MgCd3SeTe3 (P3m1); PET-OMAD-S+D3(BJ) (machine-learned potential) (remark: without LO-TO splitting); top optical phonon 275 cm⁻¹
BiAlPAs (Cc); MACE-MPA-0 (machine-learned potential) (remark: without LO-TO splitting); top optical phonon 331 cm⁻¹
Mo2N (P6_3/mmc); HSE06 (remark: without LO-TO splitting); top optical phonon 600 cm⁻¹
In5AlP6 (P3m1); r2SCAN (remark: without LO-TO splitting); top optical phonon 435 cm⁻¹
ordered Sc0.5Al0.5N (R-3m); PBEsol (remark: without LO-TO splitting); top optical phonon 739 cm⁻¹
NaMg4SbBi2 (P4/mmm); SevenNet-l3i5 (machine-learned potential) (remark: without LO-TO splitting); top optical phonon 208 cm⁻¹
Ti2Ir2BiSb (P-4m2); HSE06 (remark: without LO-TO splitting); top optical phonon 277 cm⁻¹
Cu2Lu2STe3 (C2); r2SCAN (remark: without LO-TO splitting); top optical phonon 362 cm⁻¹
CaRuO4 (I4_1/a), +0.5% biaxial strain in the (001) plane; PBEsol (remark: without LO-TO splitting); top optical phonon 817 cm⁻¹
Ta4CuAgAl6 (C2/m); PBEsol (remark: without LO-TO splitting); top optical phonon 358 cm⁻¹
CdBi3N (Pm-3m); PBEsol (remark: without LO-TO splitting); top optical phonon 76 cm⁻¹
MoIr (P-6m2); r2SCAN (remark: without LO-TO splitting); top optical phonon 192 cm⁻¹
GePTe3 (R-3), +3% biaxial strain in the (0001) plane, other dimensions held; LDA (remark: without LO-TO splitting); top optical phonon 289 cm⁻¹
MgZn5CdO7 (Cm); r2SCAN (remark: without LO-TO splitting); top optical phonon 597 cm⁻¹
PdPtAuCu2 (Cm); EAM (force field) (remark: without LO-TO splitting); top optical phonon 202 cm⁻¹
Na2ZnSiTe4 (I-4); PBEsol (remark: without LO-TO splitting); top optical phonon 354 cm⁻¹